{"compound": "(100)-oriented D023 Al3Hf surface", "space_group": "I4/mmm, tetragonal", "system": "9.8 Å thick", "method": "r²SCAN", "electron work function [eV]": 4.35}